DFT results

formula	symmetry	case	theory	remark	result
GaTeCl	Pnnm	native chlorine interstitial (Cl_{i}), in the growth that favours it most	r2SCAN+rVV10 with HSE06 band edges	-	defect formation energy at the valence band maximum (q = +1) 0.66 eV; defect formation energy at the valence band maximum (q = -1) 3.01 eV
orthorhombic Si2N2O	Cmc21	sodium diffusing interstitially, q=+1	HSE	-	Em along [0 0 1] 0.51 eV
hexagonal FeInO3	P63/mmc	(10-11) surface, ending in half a plane of O over half a plane of FeO, half a plane of In, half a plane of FeO, half a plane of O and In, from the bulk band edges	r2SCAN+U	-	conduction band minimum below the vacuum level 4.26 eV
Cs2DyCl5(001)	Pnma	Cs termination above Cl and 2 Cl, from the bulk band edges	HSE	4f levels left out	valence band maximum below the vacuum level 7.15 eV
ScIn(AsO4)2(101)	I-4m2	In termination above 2 O, from the bulk band edges	HSE	-	conduction band minimum below the vacuum level 3.23 eV
NdCuSi(10-10)	P63/mmc	CuSi termination above CuSi and, on the other side, 2 Nd termination above CuSi	r²SCAN	-	surface energy averaged over both terminations 1.78 J/m^2; mean direction-averaged surface stress (tensile positive) 1.1 N/m
Cd3BeTe4	P-43m	cadmium-on-tellurium antisite (Cd_{Te})	r2SCAN+rVV10 with HSE06 band edges	-	(2+/+) level relative to the valence band maximum 0.78 eV; (2+/+) level's depth below the conduction band minimum 1.32 eV; (+/0) level relative to the valence band maximum 0.83 eV; (+/0) level's depth below the conduction band minimum 1.26 eV; (0/-) level relative to the valence band maximum 1.64 eV; (0/-) level's depth below the conduction band minimum 0.46 eV
Cu2Ga2Se3S	C2	(001) surface, ending in Cu over Se, from the bulk band edges	HSE	-	conduction band minimum below the vacuum level 4.04 eV